Simulation summary

With r2SCAN+D3(BJ), we obtain for Ta2CSb2 (space group R-3m, rhombohedral) a unit-cell parameter a of 3.230 Å, a c lattice constant of 32.21 Å, a mass density of 10.57 g/cm³, a mean nearest-neighbour distance of 2.501 Å and a mean spacing of neighbouring layers of 10.74 Å.
Calculations on a Fe-on-Mo substitution in a sheet of ZnMoF6 (1-in-4 replacement) with GGA-PBEsol (remark: doubtful) yield a theoretical maximum gap around the Fermi energy of 0.980 eV.
With OFR2, we obtain for the neutral Pd self-interstitial in Pd5ZnP (space group P4/mmm, tetragonal) (relative to the pure elements, supercell of 28 atoms) (remark: doubtful: it includes the strain energy of another functional's geometry) a formation energy E_f of 1.9 eV.
With GGA-PBEsol, we obtain for a neutral vacant Co site in RuCoGaSi (space group F-43m, cubic) (32-atom simulation cell) a near-Fermi-level density of states (DOS, window half-width ≈ 0.4 eV) of 0.394 states/eV per atom.